rev-vdW-DF2//r2SCAN+rVV10 run on fluorinated monoclinic HfO2(-111), with 18.3 F per nm², reaction Hf* + 4 F* + pyridine(g) → Hf vacancy + HfF4(py)(g) (py = pyridine) at a top Hf atom (originally bonded to already come out onto the surface, 6.3 Å from its site, and has 6 F), in a rebuilt form of the surface, 1.31 nm² cell (remark: not checked against measurements; the surface has many rebuilt forms, and lower ones may exist; the surface is metastable, as it has a lower form) finished: overall reaction energy per atom removed = 1.19 eV
HSE06-D3(BJ)//r2SCAN+rVV10 run on bulk solid HfF4 (space group C2/c), etch reaction HfF4(s) + PMe3(g) → HfF4(PMe3)(g) (remark: only r2SCAN+rVV10 has a lab check's verdict) finished: overall reaction energy per atom removed = 1.41 eV
RPBE//r2SCAN+rVV10 run on bulk InF3 (space group R-3c), etch reaction InF3(s) + 2 Hhfac(g) → InF(hfac)2(g) + 2 HF(g) (remark: only r2SCAN+rVV10 has a lab check's verdict) finished: overall reaction energy per atom removed = 1.27 eV
RPBE//r2SCAN+rVV10 run on ZnF2(110) with an extra ZnF2 formula unit, reaction Zn* + 2 F* + CH4(g) → ZnF(CH3)(g) + HF(g) at the added Zn atom (originally bonded to 5 F), surface unit cell of 1.65 nm² (remark: r2SCAN+rVV10 missed its lab check on which materials etch) finished: overall reaction energy per atom removed = 1.30 eV